Computed values

Q: What does PBEsol ΔSCF on r²SCAN+rVV10 geometries give for a C atom (in C7H6O; bonded to H, O and C, and to O of the surface) of reacted benzaldehyde (inserted into a surface Si-O bond) on amorphous SiO2 with 4.1 OH per nm² (coverage 0.69 per nm²) (remark: its lab check passed, but had no case like this; one small patch, and a learned potential made the glass; the surface is metastable, as it has a lower form; other products may be lower)?
A: The C 1s binding energy (referenced to the vacuum level of the adsorbate-free surface, calibrated to one measured line) is 293.94 eV.